We ran HSE06 ΔSCF on an O atom (bonded to 2 Zn at 1.87 to 1.89 Å and 1 In at 2.07 Å; 1.2 Å into the amorphous InGaZnO4 from the interface) in a stack of amorphous InGaZnO4 capped with amorphous SiO2 (model no. 2) (remark: atoms' shifts narrowly missed their lab check; one small model of the interface) and found that its core-level O 1s binding-energy shift (relative to the mean line inside the amorphous InGaZnO4) is -0.52 eV. When an O atom (bonded to 2 Si at 1.61 to 1.62 Å with an angle of 156°; 3.7 Å from the defect's centre; 2.1 Å into the amorphous SiO2 from the interface) at a Si dangling bond (backed by three Si) (charge 0; spin moment 1 μB; 0.9 Å into the Si from the interface) in a stack of SiO2 on Si(001) under 1.5% biaxial tension is calculated with PBEsol ΔSCF on HSE06 geometries (remark: atoms' shifts narrowly missed their lab check; one small model of the interface; the mean of any spin-split line), the core-level O 1s binding-energy shift (relative to the mean line inside the amorphous SiO2 without the defect) is -0.12 eV. We ran r2SCAN ΔSCF on Ta at the Ge position (Ta_Ge) in rutile GeO2 (space group P42/mnm, #136) (charge +1, atom: O with 2 Ge at 1.89 Å and 1 Ta at 1.97 Å, 2.0 Å from the defect) (remark: such values missed their lab check) and found that its core-level O 1s binding-energy shift (relative to the perfect crystal) is 0.55 eV, its initial-state part of the O 1s shift (relative to the perfect crystal) is 0.63 eV and its final-state (screening) part of the O 1s shift (relative to the perfect crystal) is -0.08 eV. When an O atom (neighbours Zn at 2.00 Å (which has 4 O), In at 2.10 Å (6 O), In at 2.22 Å (6 O), In at 2.22 Å (6 O)) in amorphous InGaZnO4 cooled from the melt at 270 K/ps (quenched, defect-free, sample ID 6) is calculated with HSE06 ΔSCF on r2SCAN geometries (remark: not checked against measurements; a learned potential made the glass), the core-level O 1s binding-energy shift (relative to its element's mean in the defect-free film) is -0.37 eV. When an O atom (bonded to 4 Al at 1.76 to 2.21 Å; 3.1 Å into the amorphous Al2O3 from the interface) in a stack of Al2O3/In-terminated InAs(001) is calculated with r2SCAN ΔSCF on HSE06 geometries (remark: atoms' shifts narrowly missed their lab check; one small model of the interface), the core-level O 1s binding-energy shift (relative to the mean line inside the amorphous Al2O3) is 0.54 eV. When Sb on Y's site in cubic Y2O3 (space group Ia-3) (charge +2, on the Y site with 6 O at 2.28 Å, atom: O with 1 Sb at 2.03 Å and 3 Y at 2.35 to 2.43 Å, 2.0 Å from the defect) is calculated with r2SCAN ΔSCF (remark: such values missed their lab check), the core-level O 1s binding-energy shift (relative to the perfect crystal) is 1.30 eV, the initial-state part of the O 1s shift (relative to the perfect crystal) is 1.36 eV and the final-state (screening) part of the O 1s shift (relative to the perfect crystal) is -0.06 eV. When an O atom (neighbours In at 2.12 Å (which has 6 O), In at 2.14 Å (6 O), In at 2.20 Å (5 O), In at 2.25 Å (6 O); 2.53 Å from the defect) at interstitial H (charge -1; as H on metal; nearest metals In at 1.9 Å, In at 1.9 Å, In at 2.5 Å, In at 2.8 Å and Zn at 3.3 Å) in amorphous In-Ga-Zn oxide (In:Ga:Zn = 5:1:3) is calculated with LAK ΔSCF on r2SCAN geometries (remark: not checked against measurements; a learned potential made the glass; usually not the lowest form at this charge; without the cell's charged background, about 0.2 eV higher per unit of positive charge), the core-level O 1s binding-energy shift (relative to its element's mean in the defect-free film) is -0.75 eV. When an O atom (in C7H11HfO2; bonded to C and Hf; accepting an H bond from O) of the adsorbed product of the step O-Hf(MeCp)2(OMe)* + H2O → O-Hf(MeCp)(OH)(OMe)* + MeCpH (earlier: Hf(MeCp)2Me(OMe) binds at O-H and loses Me as CH4) on α-cristobalite SiO2(101) with 4.9 single silanols per nm² (coverage 0.61 per nm²) is calculated with PBEsol ΔSCF on r2SCAN+rVV10 geometries (remark: not checked against measurements; the product may have lower forms), the core-level O 1s binding-energy shift (relative to O bonded to C and Hf in gaseous Hf(MeCp)2Me(OMe)) is 0.78 eV.